formula & symmetry & system & method & remark & result & experimental value \\
\hline
rock-salt InTe & - & - & PBE+D3(BJ) & - & density of states within about 0.2 eV of the Fermi level 0.462 states/eV per atom & - \\
Al$_{3}$P$_{2}$As & P-3m1, trigonal & +2% biaxial strain in the (0001) plane & DFT (r2SCAN) & - & density of states within about 0.2 eV of the Fermi level 0.299 states/eV per atom; energy relative to the unstrained cell 8.301 meV/atom; mean in-plane stress, positive in tension 3.788 GPa & - \\
CdZnMn4O8 & F222 & +1.5% biaxial strain in the (001) plane & DFT (PBEsol) & - & largest spin moment on one atom 3.064 μB; energy relative to the unstrained cell 2.556 meV/atom; mean in-plane stress, positive in tension 2.610 GPa & - \\
HfZr$_{2}$S$_{6}$ & Immm, orthorhombic & - & MACE-MPA-0 (machine-learned potential) & - & volume 20 Å³ per atom & - \\
Ta$_{2}$NbN$_{3}$ & R32, rhombohedral & +0.8% biaxial strain in the (10-10) plane & DFT-LDA & without LO-TO splitting & highest zone-center phonon frequency 584 cm⁻¹ & - \\
Ir$_{3}$Ni$_{5}$Ge$_{2}$Si$_{6}$ & Pm, monoclinic & - & DFT (PBE) & - & shortest distance from Ni to its first shell of neighbours 2.282 Å; longest distance from Ni to its first shell of neighbours 2.992 Å & - \\
In & Im-3m & - & DFT (PBEsol) & - & calculated band gap 0.0 eV & In (I4/mmm): band gap 0 eV (a metal, no gap) \\
WGeSi & Cmcm, orthorhombic & -1% biaxial strain in the (010) plane & DFT (PBE) & - & volume 14 Å³ per atom & - \\
TiSi & Fm-3m & - & SCAN & - & density of states within about 0.2 eV of the Fermi level 0.244 states/eV per atom; mean Fermi velocity 3.707 10⁵ m/s & - \\
PbGe$_{7}$ & Pmm2, orthorhombic & - & MACE-MPA-0 (machine-learned potential) & - & formation energy 0.1 eV per atom & - \\
Ba3SrZr2O8 & Amm2 & -1.5% uniaxial strain along [001] & SevenNet-l3i5 (machine-learned potential) & - & energy relative to the unstrained cell 2.002 meV/atom; uniaxial stress, positive in tension -2.528 GPa & - \\
Al$_{2}$CS & P3m1, trigonal & -0.8% biaxial strain in the (11-20) plane & DFT (PBEsol) & - & lattice constant a 3.418 Å; lattice constant c 5.978 Å; density 2.676 g/cm³; mean distance to the nearest neighbour 2.029 Å; shortest distance from Al to its first shell of neighbours 1.903 Å; longest distance from Al to its first shell of neighbours 2.011 Å & - \\